TiTaMoRu (space group F-43m), Hf dopant on a Mo site, 1 of 8 replaced
functional: r²SCAN
substitution energy: 0.88 eV

Ti10Ga3As3 (space group P-62m), Nb substituting for Ti (next to 2 As, 3 Ga and 10 Ti), 1 in 20
functional: SevenNet-l3i5 (machine-learned potential)
substitution energy: 0.30 eV

SiBiTe3, Pb dopant on a Bi site in a sheet, 1 of 6 replaced
functional: r²SCAN
substitution energy: 0.16 eV

tantalum disilicide (space group P3_112), Sn dopant on a Ta site, 1 of 9 replaced
functional: mBEEF
remark: doubtful: it includes the strain energy of another functional's geometry
substitution energy: 5.32 eV

In3Ga3PAs5 (space group Cm), Al dopant on a Ga site (site 2 of 3), 1 of 9 replaced
functional: r²SCAN
substitution energy: -0.39 eV

chalcopyrite zinc germanium diarsenide, Ir dopant on a Zn site, 1 of 8 replaced
functional: r²SCAN
remark: doubtful
substitution energy: 1.45 eV

ZnV2O4 (space group Fd-3m), Cu dopant on a vanadium site, 1 of 8 replaced
functional: BEEF-vdW
remark: not the ground state; doubtful: it includes the strain energy of another functional's geometry
substitution energy: 3.11 eV

MgAuCuO4 (space group Imma), Na substituting for Mg, 1 in 4
functional: HSE
remark: doubtful: it includes the strain energy of another functional's geometry
substitution energy: 4.16 eV